## a regular O atom near the interface of amorphous Al2O3 on amorphous InGaZnO4, 1.4 Å into the amorphous Al2O3 from interface 2, total charge +1, reaction: among the atoms of O-H, a step that breaks In-O, In-O, In-O, Zn-O, O-Al, O-H, Al-O and Al-O and forms In-O, In-O, In-O, O-Al, O-Al and O-H
r2SCAN + harmonic transition-state theory results
remark: one path at one site in one model; a more direct path may be much lower; may include a change elsewhere in the stack; an end point may not be fully relaxed; only H's modes are counted; no tunnelling; not checked against measurements
KIE (kH/kD) of the forward reaction at 125 °C: 3.8
KIE (kH/kD) of the forward reaction at 400 °C: 2.4